Formula	Space group	Functional	Atomic volume [Å³/atom]
triclinic Sb4In2SeS7Cl2	P1, #1	PET-OMAD-S (machine-learned potential)	22.2